First-principles data

* freestanding Hf₀.₅Zr₀.₅O₂ membrane with (011) faces and 12 cation layers, derived from the polar oIII polymorph (Pca2_1), polarization along the c axis, alternating Hf/Zr layers, per 37 Å² surface cell: 3 adsorbed H₂O per side, 1 H⁺ moved from the positive to the negative side: r2SCAN+rVV10 (remark: not checked against measurements) interlayer spacing between cation layers 7 and 8 (numbered from the positively polarized surface) 1.774 angstrom, interlayer spacing between cation layers 8 and 9 (numbered from the positively polarized surface) 1.797 angstrom, interlayer spacing between cation layers 9 and 10 (numbered from the positively polarized surface) 1.774 angstrom, interlayer spacing between cation layers 10 and 11 (numbered from the positively polarized surface) 1.813 angstrom, interlayer spacing between cation layers 11 and 12 (numbered from the positively polarized surface) 1.707 angstrom
* a free-standing (101) film of 16 cation layers cut from polar orthorhombic (Pca21) HfO2, polar axis c, bare, faces named by its polarization as cut: r2SCAN+rVV10 (remark: not checked against measurements; the film left that phase as it relaxed, and what it became depends on the search; the phase may yet survive in DFT; a lower form may have been missed) interlayer spacing between cation layers 7 and 8 (numbered from the positively polarized surface) 1.650 angstrom, interlayer spacing between cation layers 8 and 9 (numbered from the positively polarized surface) 2.018 angstrom, interlayer spacing between cation layers 9 and 10 (numbered from the positively polarized surface) 1.590 angstrom, interlayer spacing between cation layers 10 and 11 (numbered from the positively polarized surface) 2.046 angstrom, interlayer spacing between cation layers 11 and 12 (numbered from the positively polarized surface) 1.563 angstrom, interlayer spacing between cation layers 12 and 13 (numbered from the positively polarized surface) 2.079 angstrom